Calculations on Zn2Cd4SeTe5 [No. 156] (-3% biaxial strain in the (0001) plane) with HSE06 yield a perpendicular strain ε_⊥ along the (0001) normal of 2.180 %.
Calculations on MgCdZnS3 [P3m1] (-2.4% biaxial strain in the (0001) plane) with r2SCAN yield a perpendicular strain ε_⊥ along the (0001) normal of 1.827 %.
With r2SCAN+D3(BJ), we obtain for Ag2ZrCl6 [No. 148] (+1% biaxial strain in the (0001) plane) a perpendicular strain ε_⊥ along the (0001) normal of -0.812 %.
Calculations on GeS [No. 156] (+2% biaxial strain in the (0001) plane) with r2SCAN+rVV10 yield a perpendicular strain ε_⊥ along the (0001) normal of -2.236 %.
With HSE06, we obtain for ordered Ba0.5Ca0.5S [No. 166] (+1.6% biaxial strain in the (0001) plane) a perpendicular strain ε_⊥ along the (0001) normal of -1.228 %.
Calculations on Cu5Ge [R32] (+2.4% biaxial strain in the (0001) plane) with r2SCAN yield a perpendicular strain ε_⊥ along the (0001) normal of -1.835 %.
Calculations on Cd2Fe3Si [No. 166] (+0.8% biaxial strain in the (0001) plane) with r2SCAN yield a perpendicular strain ε_⊥ along the (0001) normal of -0.504 %.
With HSE06, we obtain for Zn3In2O6 [No. 160] (-1.5% biaxial strain in the (0001) plane) a perpendicular strain ε_⊥ along the (0001) normal of 1.244 %.
With r2SCAN, we obtain for Y2C electride [R-3m] (-1.6% biaxial strain in the (0001) plane) a perpendicular strain ε_⊥ along the (0001) normal of 0.609 %.
Calculations on Ba2CaZn3O3S3 [No. 146] (-1.5% biaxial strain in the (0001) plane) with r2SCAN yield a perpendicular strain ε_⊥ along the (0001) normal of 1.377 %.
With r2SCAN, we obtain for InAl3N3As [No. 160] (+0.75% biaxial strain in the (0001) plane) a perpendicular strain ε_⊥ along the (0001) normal of -0.463 %.
Calculations on InSiS3 [No. 162] (-1% biaxial strain in the (0001) plane) with HSE06+D3 yield a perpendicular strain ε_⊥ along the (0001) normal of 0.532 %.
Calculations on NbMo2Se2Te4 [No. 156] (-1.5% biaxial strain in the (0001) plane) with r2SCAN+rVV10 yield a perpendicular strain ε_⊥ along the (0001) normal of 0.764 %.
With r2SCAN, we obtain for ScCuSi [No. 194] (+0.8% biaxial strain in the (0001) plane) a perpendicular strain ε_⊥ along the (0001) normal of -0.964 %.
Calculations on CdAlAsSe [No. 160] (-1% biaxial strain in the (0001) plane) with r2SCAN yield a perpendicular strain ε_⊥ along the (0001) normal of 0.621 %.
With HSE06, we obtain for Mg3BN3 [No. 194] (-0.75% biaxial strain in the (0001) plane) a perpendicular strain ε_⊥ along the (0001) normal of 0.359 %.